Simulation summary

Task: estimate the SCAN result for Ge2HfO8Sn [P-1] (remark: doubtful: it includes the strain energy of another functional's geometry).
Answer: energy of mixing ΔE_mix (reference states: HfSn3O8 and HfGe3O8, both in space group C2/m) 10.12 meV atom⁻¹